DFT results

Calculations on Nb2Ti3C5(100) (C2/m, No. 12) (4.4 Å film) with HISS (remark: doubtful: it includes the strain energy of another functional's geometry) yield a surface energy per unit area of 4.43 J/m².
Calculations on a (0001)-oriented film of VSn2 (about 7 Å thick) with HSE06 yield a DOS within ~0.2 eV of EF of 0.393 states/eV per atom, a spin polarisation of the electronic states near the Fermi level of -38.27 % and a maximum local spin moment of 2.739 μB.
With LDA, we obtain for NiAgCu2(11-20) (R-3m, No. 166) (6.6 Å film) an E_vac − EF of 4.45 eV.
Calculations on a neutral native Mo interstitial in ordered W0.75Mo0.25S0.5Se1.5 (P-6m2, No. 187) (36-atom cell) with r2SCAN+rVV10 (remark: doubtful) yield a total magnetization of the cell of 0.417 μB and a maximum local spin moment of 0.148 μB.
Calculations on Hf2TiO6(001) (P42/mnm, No. 136) (14.0 Å film) with PBEsol yield an electron affinity of 2.14 eV.
With PBEsol+DMFT, we obtain for HfNbMn2 (P4/mmm, No. 123) a largest long-lived d-shell local moment in the paramagnetic state of 0.334 μB and a largest instantaneous d-shell magnetic moment of 1.895 μB.
Calculations on MgAgCl3 (R-3) with LDA yield a CBM effective mass of 0.32 m0.
Calculations on the (100) surface of Zn2Ga2Al3 (C2/m) (22.8 Å film) with r2SCAN yield an E_vac − EF of 4.30 eV.
Calculations on a Cs dopant on a K site in KNbO3 (Amm2, No. 38) (16.7% Cs) with HSE06 yield a calculated largest energy gap near the Fermi level of 3.815 eV and a calculated electronic gap between occupied and empty levels of 3.815 eV.
Calculations on GaB2As2Sb(100) (Imm2, No. 44) (7.1 Å film) with r2SCAN+SOC yield a calculated direct gap Eg,dir of 0.381 eV.
With PBEsol, we obtain for a neutral Ti antisite on the Al site in Ti2TaRu4Al (R3m, No. 160) (32-atom cell) a DOS within ~0.4 eV of EF of 0.264 states/eV per atom.
With r2SCAN, we obtain for a Zn dopant on a Cu site in ZrAuCu (P-6m2, No. 187) (1 in 12) a substitution energy of -0.42 eV.
With PET-OMAD-S (machine-learned potential), we obtain for Ca2ScAg3 (P4/mmm, No. 123) a formation energy per atom of -0.28 eV per atom.
Calculations on Pd2Si (P4/nmm) with r2SCAN yield a DOS within ~0.4 eV of EF of 0.165 states/eV per atom.
With r2SCAN+SOC, we obtain for a Br dopant on a B site (site 1 of 2) in β-MoB2 (1 in 16) a substitution energy of 6.09 eV.
Calculations on Mn2Hf2ZrS8 (C2, No. 5) with HSE06 yield a calculated VBM–CBM gap of 1.40 eV.